When the monoclinic TiS$_{3}$ (001)/cubic GaAs (110) heterojunction is calculated with r²SCAN+rVV10 with HSE06 band edges, the valence offset (film less substrate) is -0.664 eV and the conduction offset (film less substrate) is -0.884 eV.
We ran r²SCAN+rVV10 on body-centered tetragonal In (001) deposited on orthorhombic Co$_{2}$Si (100), fit 4 and found that its work of separation is 2.98 J/m², its shortest distance across is 2.51 Å and its contact potential is 0.00219 eV.
We ran r²SCAN on Ca6In2O (space group Fm-3m) (remark: the magnetic order is undecided) and found that its largest atomic moment is 0.16 μB, its magnetisation is 0.08 T and its size of the spin polarisation at Fermi level is 53 %.
We ran r²SCAN+rVV10 with HSE06 band edges on the chalcopyrite AgGaTe$_{2}$ (110)/trigonal TiS$_{2}$ (0001) heterojunction and found that its valence offset (film less substrate) is 0.261 eV and its conduction offset (film less substrate) is 0.705 eV.
When the zinc-blende ZnTe (100)/rhombohedral LaCuO$_{2}$ (01$\bar{1}$2) heterojunction is calculated with r²SCAN+rVV10 with HSE06 band edges, the valence offset (film less substrate) is 1.61 eV and the conduction offset (film less substrate) is -0.173 eV.
When Ti5Si3 (space group P63/mcm) is calculated with r²SCAN, the work of adhesion to Cu(001) by r2SCAN is 3.31 J/m² and the wetting ratio with Cu(001) by r2SCAN is 0.946.
We ran r²SCAN+rVV10 on Pnma CaZrO3(100) on Pm-3m BaSnO3(110), fit 3 and found that its work of separation is 3.02 J/m², its shortest distance across is 2.07 Å and its interface dipole is -0.101 eV.
We ran r²SCAN+rVV10 on P63/mmc BN(0001) on P63/mmc LiNbO2(0001) and found that its work of separation is 0.404 J/m², its shortest distance across is 2.38 Å and its interface dipole is -0.217 eV.